Simulation summary

| crystal | theory | remark | result |
|---|---|---|---|
| a-Y$_{0.39}$Hf$_{0.38}$La$_{0.23}$O$_{0.759}$N$_{0.621}$ | r²SCAN+rVV10 | a learned potential made the glass | mean Born effective charge of hafnium 4.28 e; mean Born effective charge of lanthanum 4.11 e; mean Born effective charge of nitrogen -3.21 e; mean Born effective charge of oxygen -2.67 e; mean Born effective charge of yttrium 3.69 e |
| amorphous Ti61Pb39 oxide | r²SCAN+rVV10 | a learned potential made the glass | κ$_{min}$ (Cahill-Pohl, 300 K) 0.68 W m-1 K-1; high-temperature minimum thermal conductivity (Cahill model) 0.72 W m-1 K-1; longitudinal sound velocity 3.76 km/s; transverse sound velocity 1.95 km/s |